When orthorhombic cesium copper palladium iodide (Cs2CuPdI5) (Pmm2, #25) is calculated with r2SCAN+rVV10, averaged at 300 K, the ⟨m_h*⟩ is 1.76 mₑ. When rhombohedral rhodium iridium sulfide (RhIrS3) (R-3, #148) is calculated with r2SCAN, the net spin moment is 0.00 μB per atom. When HfO(SO4) (Cmcm) is calculated with r2SCAN+D4, the ΔE_f is -2.45 eV per atom. We ran r2SCAN, of the electrons alone, at long wavelengths on PdPS (Pbcn) and found that its Δn is 0.974 and its optical refractive index is 3.486. When tetragonal LiCdPS4 (I-4, #82) is calculated with r2SCAN, the maximum electromechanical coupling coefficient k_t² is 0.6 %, the maximum longitudinal piezoelectric coefficient d_33 is 5.3 pC/N, the maximum longitudinal piezoelectric stress coefficient is 0.14 C/m2, the highest e31,f of a substrate-clamped film is 0.29 C/m2, the maximum longitudinal piezoelectric voltage coefficient is 74.6 mV m/N and the max. harvester FoM e31,f²/ε is 1.2 GPa. We ran r2SCAN, from the optical spectrum on ThNi2Si2 (I4/mmm) and found that its plasma frequency ω_p of the free electrons is 5.21 eV. We ran PBEsol on trigonal hafnium niobium carbide (HfNb8C8) (P-31m, #162) and found that its mean atomic volume is 11.8 Å³ per atom. When orthorhombic RbVO2F2 (Amm2, #38) is calculated with r2SCAN, the net spin moment is 0.00 μB per atom. When Li5Tl2Sb (I4/mmm) is calculated with r2SCAN, the mean atomic volume is 19.3 Å³ per atom. In the lab, LiMgN (antifluorite type) shows a density of 2.41 g/cm³. When LiMgN (F-43m) is calculated with r2SCAN, the density is 2.47 g/cm^3, the ΔE vs. competing phases is -66 meV atom⁻¹ and the cohesive energy is 3.47 eV per atom. We ran r2SCAN on orthorhombic cesium uranium tantalum oxide (CsUTaO6) (Pnma, #62) and found that its ΔE_f is -3.10 eV per atom. We ran rev-vdW-DF2 on monoclinic GaICl4 (C2/m, #12) and found that its density is 2.91 g/cm^3.